tetragonal CoLi2O2S2Sr2 (I4/mmm, no. 139) by PBEsol+DMFT → largest long-lived d-shell local moment in the paramagnetic state 2.804 Bohr magnetons, highest instantaneous on-site magnetic moment of the d electrons 2.850 Bohr magnetons
orthorhombic Au3F2S (Immm, no. 71), +0.8% [100] uniaxial strain by r²SCAN+D3(BJ) → largest S–ligand distance in the first coordination shell 2.444 Å, mean transverse strain ε_trans -0.324 %